First-principles data

N in C2221 / optB88-vdW / lowest optical phonon frequency at Γ (imaginary shown as negative): 46.38 cm^-1